Simulation summary

Mn2SnSe4 [I-42m], on the lattice of Mn2GeSe4 by PET-OMat-S (machine-learned potential) (remark: doubtful: it relaxed to a cell whose proportions differ from the given one's by over 8%) → G_VRH 9.91 GPa, modulus of elasticity (Hill average) 26.82 GPa, Poisson's ratio νH in the Hill approximation 0.353, longitudinal sound velocity vl (polycrystalline) 3.041 km/s, polycrystalline shear wave velocity 1.449 km/s, elastic Debye temperature θD 161.0 K